| Compound | Symmetry | Case | Functional | Result |
|---|---|---|---|---|
| Zr3CrAl2C2 | P3m1 | - | AM05 | electronic density of states near the Fermi level (within about 0.2 eV) 0.495 states/eV per atom; spin polarisation near the Fermi level 0.41 %; maximum atom-resolved spin moment 1.147 Bohr magnetons |
| TiCr<sub>2</sub>S<sub>6</sub> | C2/m, No. 12 | -0.75% uniaxial strain parallel to [010] | rVV10 | electronic density of states near the Fermi level (within about 0.2 eV) 0.470 states/eV per atom; spin polarisation near the Fermi level 67.94 %; maximum atom-resolved spin moment 2.257 Bohr magnetons; total energy per atom referenced to zero strain 0.376 meV/atom; uniaxial normal stress (compression negative) -0.824 GPa |
| WSnTe<sub>4</sub> | Cm, No. 8 | - | rVV10 | electronic density of states near the Fermi level (within about 0.2 eV) 0.565 states/eV per atom |
| Y<sub>3</sub>PSb<sub>2</sub> | P-3m1, No. 164 | (0001) biaxial strain, ε = -0.75% | MGGAC | electronic density of states near the Fermi level (within about 0.2 eV) 0.109 states/eV per atom |
| B19 MoRh | Pmma, No. 51 | -2.4% uniaxial strain parallel to [100] | v2-sregTM | electronic density of states near the Fermi level (within about 0.2 eV) 0.837 states/eV per atom; mean magnitude of the group velocity on the Fermi surface 4.758 10⁵ m/s |
| ordered Ge<sub>0.5</sub>Si<sub>0.5</sub>C | R3m, No. 160 | at 4.5 GPa | TASK | electronic density of states near the Fermi level (within about 0.2 eV) 0.154 states/eV per atom |
| K<sub>2</sub>CrCl<sub>2</sub>Br<sub>2</sub> | I4/mmm, No. 139 | - | SCAN | electronic density of states near the Fermi level (within about 0.2 eV) 0.134 states/eV per atom; spin polarisation near the Fermi level 100 %; maximum atom-resolved spin moment 3.800 Bohr magnetons |
| AuVS<sub>2</sub> | R-3m, No. 166 | at 20 GPa | PBEsol | electronic density of states near the Fermi level (within about 0.2 eV) 0.352 states/eV per atom; mean magnitude of the group velocity on the Fermi surface 4.144 10⁵ m/s |
| Au<sub>2</sub>AgSn<sub>4</sub> | R-3m, No. 166 | - | AM05 | electronic density of states near the Fermi level (within about 0.2 eV) 0.411 states/eV per atom |
| epsilon1-Cu3Ge | Pmmn | -1% uniaxial strain along [100] | PBEsol | electronic density of states near the Fermi level (within about 0.2 eV) 0.276 states/eV per atom; total energy per atom referenced to zero strain 0.633 meV/atom; uniaxial normal stress (compression negative) -1.510 GPa |
| HfPtNi<sub>4</sub> | F-43m, No. 216 | - | PBEsol | electronic density of states near the Fermi level (within about 0.2 eV) 0.999 states/eV per atom |
| bcc In | - | - | AM05 | electronic density of states near the Fermi level (within about 0.2 eV) 0.448 states/eV per atom; mean magnitude of the group velocity on the Fermi surface 15.29 10⁵ m/s; elastic tensor component C<sub>11</sub> 42.29 GPa; elastic tensor component C<sub>12</sub> 43.60 GPa; elastic tensor component C<sub>44</sub> 12.35 GPa |